- orthorhombic perovskite-structured YAlO₃(100)/RuAl(110) interface: r²SCAN+rVV10 spacing 1.70 Å
- cubic NaCl(100)/cubic ZrOS(100): r²SCAN+rVV10 with HSE06 band edges valence offset (film less substrate) -2.51 eV, conduction offset (film less substrate) 0.694 eV
- Sr/Ge(001) metal-semiconductor junction: r2SCAN meta-GGA interface energy -1.69 J/m²
- R-3m RbLaO2(0001) on I4/mmm Bi2O2Se(101): r²SCAN+rVV10 with HSE06 band edges valence offset (film less substrate) 0.812 eV, conduction offset (film less substrate) 4.61 eV
- GaAsSb (75% Sb)/InAlAs (25% In), strained to InP (001): HSE06 with spin–orbit coupling electron barrier from the first layer into the second 0.148 eV, hole barrier from the first layer into the second 0.971 eV, theoretical first layer's gap 0.634 eV, theoretical second layer's gap 1.75 eV
- cubic SrF₂(111) on cubic BeS(111)B: r²SCAN+rVV10 work of separation 0.818 J/m², shortest distance across 1.52 Å, interface dipole -1.54 eV
- defect chalcopyrite ZnAl₂Se₄(100) on cubic CsPbF₃(100): r²SCAN+rVV10 work of separation 0.150 J/m², shortest distance across 3.03 Å, interface dipole 0.214 eV
- Heusler AlZrCo₂: r2SCAN meta-GGA volume 14.1 Å³ per atom
- monazite-structured LaPO₄(010)/Rh(001) interface: r²SCAN+rVV10 with HSE06 band edges electron barrier 4.06 eV
- ZnCdSe (6.25% Zn)/ZnMgSe (25% Zn), strained to Zn₀.₃₇₅Cd₀.₆₂₅Se (001): HSE06 with spin–orbit coupling electron barrier from the first layer into the second 1.05 eV, hole barrier from the first layer into the second 0.628 eV, theoretical first layer's gap 1.38 eV, theoretical second layer's gap 3.05 eV
- cubic Lu₂O₃(110) on cubic PbSe(110): r²SCAN+rVV10 work of separation 0.767 J/m², shortest distance across 2.28 Å, interface dipole -1.04 eV
- cubic NaF(100)/cubic Na₂S(111): r²SCAN+rVV10 with HSE06 band edges valence offset (film less substrate) -3.69 eV, conduction offset (film less substrate) 1.56 eV
- tetragonal TiAlN₂(001) [rock salt (100)]/cubic KZnF₃(110) interface, lattice match 3: r²SCAN+rVV10 with HSE06 band edges (remark: this method failed a lab check: a barrier's change between two metals on one substrate) electron barrier 1.89 eV, hole barrier 4.49 eV
- Ta8ZnAl (P4/mmm): r2SCAN meta-GGA magnetic moment 0.00 μB per atom
- B-type pentoxide-structured Ta₂O₅(111)/Sb(0001) interface: r²SCAN+rVV10 (remark: this method failed a lab check: a work of adhesion's change between two substrates) work of separation 0.320 J/m², work of adhesion (at most twice the metal's surface energy) 0.320 J/m², contact angle 86.2 degrees
- anti-anatase-structured Mo₂N(001)/Os(0001) interface: r²SCAN+rVV10 contact angle 80.2 degrees, spacing 2.20 Å
- Fm-3m Ir(100) on Pnma SrHfO3(101): r²SCAN+rVV10 shortest distance across 2.09 Å, interface dipole 1.65 eV
- cubic KMgF₃(100)/tetragonal BaSrTi₂O₆(110) [perovskite (100)]: r²SCAN+rVV10 with HSE06 band edges valence offset (film less substrate) -3.91 eV, conduction offset (film less substrate) 2.59 eV
- delafossite PtCoO₂(01-12)/trirutile MgSb₂O₆(001) interface, lattice match 2: r²SCAN+rVV10 with HSE06 band edges (remark: this method failed a lab check: a barrier's change between two metals on one substrate) electron barrier 1.06 eV, hole barrier 2.21 eV
- P42/nmc ZrO2(101) on R-3m Bi2Se3(0001): r²SCAN+rVV10 work of separation 0.302 J/m², shortest distance across 3.10 Å, interface dipole 0.143 eV
- cubic InP(110)/cubic Lu₂O₃(110): r²SCAN+rVV10 with HSE06 band edges valence offset (film less substrate) 1.86 eV, conduction offset (film less substrate) -2.48 eV
- Sr2GaSbO6 (I4/m): r2SCAN meta-GGA formation energy -2.47 eV per atom
- tetragonal Mo₂B(001) on cubic CaS(100): r²SCAN+rVV10 (remark: this method failed a lab check: work of separation) work of separation 1.45 J/m²
- c-BN(100) on cubic CoAl₂O₄(100): r²SCAN+rVV10 work of separation 4.27 J/m², shortest distance across 1.43 Å, interface dipole 2.40 eV
- hexagonal AlN(11-20) on β-TeO₃(01-12), lattice match 2: r²SCAN+rVV10 work of separation 2.48 J/m², shortest distance across 1.87 Å, interface dipole -2.95 eV
- rhombohedral PdCoO₂(01-12) on zinc-blende AlSb(110): r²SCAN+rVV10 shortest distance across 1.78 Å, interface dipole 0.632 eV
- P-3m1 MgCl2(0001) on F-43m CdTe(111)A, fit 3: r²SCAN+rVV10 work of separation 0.196 J/m², shortest distance across 3.51 Å, interface dipole -0.212 eV
- Fm-3m Cs2PbCl6(110) on Fd-3m Bi2Sn2O7(110): r²SCAN+rVV10 with HSE06 band edges valence offset (film less substrate) -1.33 eV, conduction offset (film less substrate) -2.42 eV
- Bi2Re3O12 (Aea2): r2SCAN meta-GGA volume 13.1 Å³ per atom
- Fm-3m CdF2(110) on Cmcm Ta3N5(001): r²SCAN+rVV10 with HSE06 band edges valence offset (film less substrate) -2.64 eV, conduction offset (film less substrate) 0.347 eV
- InAs0.3125P0.6875/Hg0.3125Zn0.6875Te on InAs(110): HSE06 with spin–orbit coupling (remark: this method failed a lab check: barrier for electrons) electron barrier from the first layer into the second 0.874 eV
- olivine-structured Mg₂SiO₄(100)/V(110) interface: r²SCAN+rVV10 spacing 2.11 Å